Calculations on a neutral Sc vacancy (13-fold site) in Sc2CS (No. 160) (periodic cell with 28 atoms) with PBEsol yield a total magnetic moment per cell of 2.999 μ_B.
Calculations on a neutral In-on-As antisite in In3GaAs4 (P-43m) (32-atom cell) with PBE (remark: doubtful: the moment doesn't fit the electron count, so bands are partly filled on this k-mesh) yield a total magnetic moment per cell of 0.962 μ_B and a highest spin moment of any atom of 0.069 μ_B.
With PBE+D3, we obtain for a neutral interstitial F atom in ZnCdMg2O4 (No. 123) (periodic cell with 32 atoms) (remark: doubtful) a total magnetic moment per cell of 0.371 μ_B and a highest spin moment of any atom of 0.160 μ_B.
With PBE, we obtain for a neutral Hf vacancy (site 1 of 2) in HfC (No. 186) (periodic cell with 32 atoms) (remark: doubtful: the moment doesn't fit the electron count, so bands are partly filled on this k-mesh) a total magnetic moment per cell of 1.193 μ_B and a highest spin moment of any atom of 0.091 μ_B.
Calculations on a neutral Ga vacancy in zinc-blende GaN (F-43m) (32-atom cell) with r²SCAN+D4 yield a total magnetic moment per cell of 3 μ_B and a highest spin moment of any atom of 0.503 μ_B.
With PBEsol, we obtain for Si substituting for B in w-BN (P63mc) (1 in 18) (remark: doubtful) a total magnetic moment per cell of 0.182 μ_B and a highest spin moment of any atom of 0.007 μ_B.
Calculations on Mg substituting for Li in NaLiNb2O6 (R3) (1 in 4) with PBE (remark: doubtful) yield a total magnetic moment per cell of 0.023 μ_B and a highest spin moment of any atom of 0.005 μ_B.
Calculations on Mo substituting for As in LuAsO4 (I41/amd) (1 in 8) with PBEsol yield a total magnetic moment per cell of 1 μ_B.
Calculations on a neutral Zn vacancy in CaZnF4 (I41/a) (24-atom cell) with LDA yield a total magnetic moment per cell of 2 μ_B and a highest spin moment of any atom of 0.144 μ_B.
Calculations on Cu replacing Co (4-fold site) in AlCo2O4 (No. 74) (substitution level 1/8) with PBE (remark: doubtful: the moment doesn't fit the electron count, so bands are partly filled on this k-mesh) yield a total magnetic moment per cell of 2.373 μ_B and a highest spin moment of any atom of 2.482 μ_B.
With PBE, we obtain for a neutral interstitial C atom in MnS (No. 166) (periodic cell with 28 atoms) a total magnetic moment per cell of 2 μ_B.
Calculations on Ge substituting for Ga (site 3 of 5) in InGa5P6 (P3m1) (1 in 15) with PBEsol (remark: doubtful) yield a total magnetic moment per cell of 0.247 μ_B and a highest spin moment of any atom of 0.034 μ_B.
With LDA, we obtain for a neutral Zn vacancy in ZnMgO2 (No. 123) (periodic cell with 32 atoms) (remark: doubtful: the moment doesn't fit the electron count, so bands are partly filled on this k-mesh) a total magnetic moment per cell of 0.503 μ_B and a highest spin moment of any atom of 0.072 μ_B.
With PBEsol, we obtain for S replacing P (8-fold site) in Sr3P4 (No. 9) (substitution level 1/16) (remark: doubtful) a total magnetic moment per cell of 0.332 μ_B and a highest spin moment of any atom of 0.052 μ_B.
Calculations on a neutral N vacancy (site 2 of 4) in α-Si3N4 (P31c) (28-atom cell) with LAK yield a total magnetic moment per cell of 1 μ_B and a highest spin moment of any atom of 0.120 μ_B.
Calculations on a neutral In vacancy (site 1 of 3) in In3GaO6 (R3) (40-atom cell) with AM05 yield a total magnetic moment per cell of 3 μ_B and a highest spin moment of any atom of 0.437 μ_B.